r2SCAN run on Dy3ReO7 (C2221) finished: first-neighbor distance r(Re–O) = 1.89 angstrom, first-neighbor distance r(Dy–O) = 2.21 angstrom
r2SCAN+U run on CuMg30TiO32 (P4/mmm) finished: first-neighbor distance r(Ti–O) = 1.95 angstrom, first-neighbor distance r(Mg–O) = 2.01 angstrom, first-neighbor distance r(Cu–O) = 2.20 angstrom
r2SCAN+rVV10 run on KTcBr6Cl (P1) finished: first-neighbor distance r(Br–Cl) = 2.41 angstrom, first-neighbor distance r(Tc–Br) = 2.45 angstrom, first-neighbor distance r(K–Br) = 3.21 angstrom
r2SCAN run on Y2Ni4IrGe3 (P-4m2) finished: first-neighbor distance r(Ni–Ge) = 2.32 angstrom, first-neighbor distance r(Ni–Ir) = 2.43 angstrom, first-neighbor distance r(Y–Ni) = 3.01 angstrom
r2SCAN run on Y6Cu2Ga (Immm) finished: d_NN(Cu–Cu) = 2.38 angstrom, first-neighbor distance r(Y–Cu) = 2.77 angstrom, first-neighbor distance r(Y–Ga) = 3.04 angstrom
r2SCAN+U run on Sr7Mn7O20 (P2/m) finished: first-neighbor distance r(Mn–O) = 1.86 angstrom, first-neighbor distance r(Sr–O) = 2.59 angstrom
r2SCAN+rVV10 run on Li(NH3)At (P21) finished: first-neighbor distance r(N–H) = 1.02 angstrom, first-neighbor distance r(Li–N) = 1.99 angstrom, first-neighbor distance r(Li–At) = 2.88 angstrom
r2SCAN run on CuAu2Sn4 (C2/m) finished: first-neighbor distance r(Cu–Au) = 2.68 angstrom, first-neighbor distance r(Cu–Sn) = 2.71 angstrom
r2SCAN run on Fr2TlInF6 (Fm-3m) finished: first-neighbor distance r(In–F) = 2.08 angstrom, first-neighbor distance r(Tl–F) = 2.68 angstrom, first-neighbor distance r(Fr–F) = 3.38 angstrom
r2SCAN run on Li2TcF7 (C2/c) finished: first-neighbor distance r(Li–F) = 1.88 angstrom, first-neighbor distance r(Tc–F) = 1.91 angstrom
r2SCAN+U+rVV10 run on Rb2InTiCl6 (P21/c) finished: first-neighbor distance r(Ti–Cl) = 2.43 angstrom, first-neighbor distance r(In–Cl) = 3.01 angstrom, first-neighbor distance r(Rb–Cl) = 3.25 angstrom
r2SCAN run on PbRuTeO6 (P312) finished: first-neighbor distance r(Te–O) = 1.95 angstrom, first-neighbor distance r(Ru–O) = 1.99 angstrom, first-neighbor distance r(Pb–O) = 2.56 angstrom
r2SCAN+U run on BiCu6O8Br (Fm-3m) finished: first-neighbor distance r(Cu–O) = 1.93 angstrom, first-neighbor distance r(Bi–O) = 2.26 angstrom, first-neighbor distance r(Cu–Br) = 3.27 angstrom
r2SCAN run on Sr2CaAg9 (R-3m) finished: d_NN(Ag–Ag) = 2.82 angstrom, first-neighbor distance r(Sr–Ag) = 3.29 angstrom, first-neighbor distance r(Ca–Ag) = 3.30 angstrom
r2SCAN run on Cs2U3RuO12 (R-3m) finished: first-neighbor distance r(Ru–O) = 1.97 angstrom, first-neighbor distance r(U–O) = 2.01 angstrom, first-neighbor distance r(Cs–O) = 3.35 angstrom
r2SCAN run on RbAm(CO3)2 (C2/c) finished: first-neighbor distance r(C–O) = 1.27 angstrom, first-neighbor distance r(Am–O) = 2.40 angstrom, first-neighbor distance r(Rb–O) = 2.88 angstrom